rev-vdW-DF2 predicts that ring-C6 adsorbed on Ru(10-15) (ring-C6: a ring of bare carbon atoms) has a net Bader charge of the adsorbate of -1.63 e, an adsorption-induced work function change at a coverage of one adsorbate per 1.35 nm² of 0.20 eV and an upper end of the adsorbate's harmonic vibrational spectrum of 1062 cm^-1.